Computed values

Measurements on ZnSe (F-43m) find a surface energy of 0.6 J/m² ((110) face, fracture energy, fracture experiments). We ran LDA on hexagonal zinc monoselenide (11-20) (4.0 Å slab) and found that its surface formation energy is 0.43 J m-2.
When orthorhombic CaSn (010) (Cmcm, #63) (5.6 Å slab) is calculated with PBEsol, the calculated bandgap energy is 0.00 eV.